Calculated properties

According to DFT (r2SCAN), the (11-20) surface of InGaAsSb in P3m1 (8.6 Å film) has an electron affinity χ of 3.8 eV.